Simulation summary

- Mg2HgO3 (P4/nmm): PET-OMat-S (machine-learned potential) (remark: doubtful: the cell is unstable against strain in DFT) elastic constant C11 222.7 GPa, elastic constant C12 65.59 GPa, elastic constant C13 36.73 GPa, elastic constant C33 50.90 GPa, elastic constant C44 -36.03 GPa
- orthorhombic In4AlP4Bi (#44): PET-OMAD-S (machine-learned potential) bulk modulus 60 GPa
- rhombohedral In4AlAsP4 (#160): r2SCANh+SOC calculated band gap 1.32 eV
- wurtzite beryllia, -2.25% axial strain along [0001] at fixed cross-section: Tersoff (force field) energy relative to the unstrained cell 6.017 meV/atom, uniaxial stress, positive in tension -11.71 GPa
- cubic strontium hexafluorozirconate (#225): HSE06 calculated smallest direct gap 9.338 eV
- orthorhombic K4Cu4SeS3 (#44), under biaxial strain of +2.4% in the (010) plane: PBEsol (remark: without LO-TO splitting) highest zone-center phonon 287 cm-1
- In6P3SbAs2 (Cm): r2SCAN+D3(BJ)-ATM calculated band gap 0.20 eV
- BaMg3Se4 (Pm-3m): PBEsol birefringence (extraordinary less ordinary index) 0.000
- rhombohedral TiNbP2 (#160), at the lattice parameters of ScNbP2: PBEsol resistivity from phonons at 300 K (in the basal plane) 52.18 μΩ cm, resistivity from phonons at 300 K (along c) 42.04 μΩ cm, electron-phonon coupling constant λ 0.569, electrons' mean free path at 300 K 2.984 nm
- hexagonal Ti3Fe2Ga3 (#189): HSE06 elastic constant C33 271.1 GPa, elastic constant C44 93.76 GPa, Poisson's ratio (Hill average) 0.265, longitudinal speed of sound in a polycrystal 6.299 km/s, transverse speed of sound in a polycrystal 3.562 km/s, elastic Debye temperature 487.5 K
- tetragonal Cd4ZnSeTe4 (#119), under biaxial strain of -0.75% in the (001) plane: HSE06 calculated smallest direct gap 1.460 eV, energy relative to the unstrained cell 0.546 meV/atom, mean in-plane stress, positive in tension -0.357 GPa
- Al2B3N5 (R3m), -0.75% biaxial strain in the (0001) plane: PBEsol (remark: without LO-TO splitting) highest zone-center phonon 1209 cm-1
- MgTiN2 (Pmmn): HSE06 calculated smallest direct gap 1.900 eV
- trigonal CaBeSbH (#156): PET-OMAD-S (machine-learned potential) lowest optical phonon at the zone centre (negative if imaginary) 154.7 cm⁻¹
- orthorhombic AgHSe (#39), under biaxial strain of +2% in the (100) plane: r2SCAN+D3(BJ) energy relative to the unstrained cell 1.248 meV/atom, mean in-plane stress, positive in tension 0.471 GPa
- VZrCN (I41md): mBEEF formation energy -0.96 eV/atom
- orthorhombic TaWMo2As4 (#25): r2SCAN+D3(BJ)-ATM volume 16.3 Å³/atom
- cubic strontium hexafluorogermanate (#225), under biaxial strain of +2.4% in the (111) plane: r2SCAN volume 18.7 Å³/atom
- cubic Al4Sb3As (#215): PBEsol bulk modulus 57 GPa
- tetragonal MgHfBi (#129): PBEsol elastic constant C33 135.9 GPa, elastic constant C44 24.66 GPa, Poisson's ratio (Hill average) 0.281, longitudinal speed of sound in a polycrystal 3.466 km/s, transverse speed of sound in a polycrystal 1.911 km/s, elastic Debye temperature 221.6 K
- LaInSi2 (P-3m1): HSE12 volume 23.5 Å³/atom
- cubic Ta2MnRu (#225): PET-OMat-S (machine-learned potential) longitudinal speed of sound in a polycrystal 4.931 km/s, transverse speed of sound in a polycrystal 2.343 km/s, elastic Debye temperature 316.9 K
- cubic Na2Rh (#225): HSE06 (remark: doubtful: the run may have ended in a false, metastable or unconverged electronic or spin state) volume 28.8 Å³/atom
- wurtzite magnesium sulphide (#186): r2SCAN highest zone-centre vibration of the computed cell 342.2 cm⁻¹